DFT results

1. Al2WTi3 (space group P4/mmm, #123), neutral W-site vacancy (V_W), 24-atom cell, chemical potentials of the pure elements: r2SCAN E_form 2.49 eV
2. ordered Mg0.2Hg0.8Te (space group Cm, #8), substitutional In on the Hg site (In_Hg) (site 3 of 4), substituted fraction x = 1/12: HSE06 (remark: doubtful: it includes the strain energy of another functional's geometry) substitution energy 0.19 eV
3. Li2NaSb (space group Fm-3m, #225), (110) surface, 21.5 Å thick film: MS0 (remark: doubtful: it includes the strain energy of another functional's geometry) γ_surf 0.53 J/m^2
4. In3AlN4 (space group Pc), C substituting for N (site 4 of 4), 1 in 16: r2SCAN calculated width of the largest electronic gap close to E_F 0.212 eV, calculated occupied-unoccupied gap 0.073 eV
5. Sn2RhLa (space group Cmcm, #63), (001) surface, 9.2 Å thick film: LDA (remark: doubtful: it includes the strain energy of another functional's geometry) γ_surf 1.16 J/m^2
6. Cu6NbO8 (space group Fm-3m), neutral O vacancy, 30-atom cell: PBEsol density of states N(E) averaged over approximately E_F ± 0.4 eV 0.421 states/eV per atom
7. SnAlPt5 (space group P4/mmm, #123), neutral H interstitial defect (H_i), periodic cell with 28 atoms: AM05 density of states N(E) averaged over approximately E_F ± 0.4 eV 0.416 states/eV per atom
8. Sb2SeTe2, sheet: HISS VBM depth below vacuum 5.62 eV